DFT results

mBEEF run on CaMg2Cu2 (space group I4/mmm), Zn substituting for Cu, 1 in 10 finished: mean density of states in a window of roughly ±0.4 eV centred on EF = 0.450 states/eV per atom
BLYP run on Ba4Ag2O (space group #11), V_Ag^{×} (site 1 of 2), calculated in a cell of 28 atoms finished: mean density of states in a window of roughly ±0.4 eV centred on EF = 0.658 states/eV per atom
r2SCAN+D3(BJ)+SOC run on HfTiSSe3 (space group P3m1) finished: mean density of states in a window of roughly ±0.4 eV centred on EF = 0.255 states/eV per atom
LDA run on stage-2 LiC12 finished: mean density of states in a window of roughly ±0.4 eV centred on EF = 0.128 states/eV per atom
r2SCAN run on A15 V3Pd (space group #223), Ga_Pd, doped with 25% gallium finished: mean density of states in a window of roughly ±0.4 eV centred on EF = 1.067 states/eV per atom
HSE12 run on TiMoC (space group R3m) finished: mean density of states in a window of roughly ±0.4 eV centred on EF = 0.411 states/eV per atom
r2SCAN run on La8Sn5P (space group #82), Sb_Sn (site 1 of 2), 1 in every 10 substituted finished: mean density of states in a window of roughly ±0.4 eV centred on EF = 0.697 states/eV per atom
SG4 run on Hf4NiGe4 (space group #12) finished: mean density of states in a window of roughly ±0.4 eV centred on EF = 0.447 states/eV per atom
r2SCAN+rVV10 run on Sc2NbPt9 (space group P4/mmm), Ni substituting for Pt (site 2 of 4), 1 in 18 finished: mean density of states in a window of roughly ±0.4 eV centred on EF = 0.404 states/eV per atom
r2SCAN+D3(BJ)-ATM run on TiMo3N4 (space group #194) finished: mean density of states in a window of roughly ±0.4 eV centred on EF = 0.440 states/eV per atom
HSE06 run on TaWN2 (space group #7) finished: mean density of states in a window of roughly ±0.4 eV centred on EF = 0.294 states/eV per atom, mixing energy relative to WN and TaN in the I41md structure = 2.415 meV per atom
HSE06 run on Pt2Cu3 (space group #84) finished: mean density of states in a window of roughly ±0.4 eV centred on EF = 0.342 states/eV per atom
r2SCAN run on Zr2Ni2Ag (space group P4/mbm), Co substituting for Ni, 1 in 12 finished: mean density of states in a window of roughly ±0.4 eV centred on EF = 0.720 states/eV per atom
r2SCAN+rVV10 run on TiMo2TaS8 (space group P-6m2), neutral Ta-on-Mo antisite, 36-atom cell finished: mean density of states in a window of roughly ±0.4 eV centred on EF = 0.367 states/eV per atom
HSE06 run on MgGa3 (space group I4/mmm), Li substituting for Ga (site 1 of 2), 16.7% Li finished: mean density of states in a window of roughly ±0.4 eV centred on EF = 0.317 states/eV per atom
r2SCAN+rVV10 run on HfPdNiAl (space group P-6m2), neutral Al-on-Pd antisite, 32-atom cell finished: mean density of states in a window of roughly ±0.4 eV centred on EF = 0.447 states/eV per atom
PBEsol run on Na2TiNi2S4 (space group #2) finished: mean density of states in a window of roughly ±0.4 eV centred on EF = 0.618 states/eV per atom
PBEsol+SOC run on VPd2NiGe2 (space group #11) finished: mean density of states in a window of roughly ±0.4 eV centred on EF = 0.614 states/eV per atom
HSE12 run on BaMoSbO6 (space group #149), Ba_i^{×}, calculated in a cell of 27 atoms finished: mean density of states in a window of roughly ±0.4 eV centred on EF = 0.181 states/eV per atom
HSE06 run on Ge3Bi2S6 (space group #160), Bi_i^{×}, calculated in a cell of 33 atoms finished: mean density of states in a window of roughly ±0.4 eV centred on EF = 0.130 states/eV per atom
LAK run on ZrTaNi4Si4 (space group #65) finished: mean density of states in a window of roughly ±0.4 eV centred on EF = 0.543 states/eV per atom
PBEsol run on Mg2AuZn3 (space group #166) finished: mean density of states in a window of roughly ±0.4 eV centred on EF = 0.251 states/eV per atom
WC run on Ti2RhPtGa2 (space group #187) finished: mean density of states in a window of roughly ±0.4 eV centred on EF = 0.644 states/eV per atom
OFR2 run on Li2OsCl6 (space group #148) finished: mean density of states in a window of roughly ±0.4 eV centred on EF = 0.429 states/eV per atom, near-EF spin polarization = -93.00 %, maximum site-projected spin moment = 1.423 μ_B